DFT (r2SCAN) predicts that LiHf(CN2)N [R-3m] has an E_form of -1.07 eV atom⁻¹.

DFT (r2SCAN) predicts that Cs₂Ag₂SnS₄ [Pccm, No. 49] has an E_form of -0.80 eV atom⁻¹.

r2SCAN+rVV10 gives CaI₂ [R3̄m, No. 166] an E_form of -1.85 eV atom⁻¹. As measured, CaI2 (CdI2 type, P-3m1) has a formation enthalpy of -127.8 kcal/mol (298 K).

r2SCAN+rVV10 predicts that ZrSnGe [P4/nmm, No. 129] has an E_form of -0.43 eV atom⁻¹.

DFT (r2SCAN) predicts that TbRhPb [P6̄2m, No. 189] has an E_form of -0.77 eV atom⁻¹.

DFT (r2SCAN) predicts that GaAlO₃ [R3c, No. 161] has an E_form of -2.68 eV atom⁻¹.

DFT (r2SCAN) predicts that Ir₃In₃B [P6̄2m, No. 189] has an E_form of -0.30 eV atom⁻¹.

DFT (r2SCAN) gives RbNbB₂O₆ [Pmn2₁, No. 31] an E_form of -2.70 eV atom⁻¹.